DFT results

According to MACE-MPA-0 (machine-learned potential), CoGa₂Al₆ (Immm, No. 71) has a bulk modulus of 77 GPa. At the HSE level, HfTiInAl (I4/mmm) shows a bulk modulus of 110 GPa. At the MACE-MPA-0 (machine-learned potential) level, Ba₄Y₄SbAs₃ (Amm2, No. 38) shows a bulk modulus of 25 GPa. According to GGA-PBEsol, Ru₂Rh₂NiAl₅ (P4mm, No. 99) has a bulk modulus of 206 GPa.